First-principles data

[HSE12] wurtzite InSb, sheared by +1.5% between the [0001] and [1-100] axes: theoretical smallest valence-to-conduction band gap at the same k-point = 0.609 eV, ΔE vs. the undeformed cell = 0.561 meV atom⁻¹, shearing stress = 0.346 GPa; vs experimental value: unstrained InSb (sphalerite, F-43m): band gap 0.18 eV (at Γ)